Simulation summary

Within hybrid DFT (HSE06), Rb2Al2BiAsH2 (space group Pm) (3 + 3 superlattice) is found to have a mean Bi–neighbor distance (3 nearest neighbors) of 2.756 angstrom and a mean As–neighbor distance (3 nearest neighbors) of 2.502 angstrom.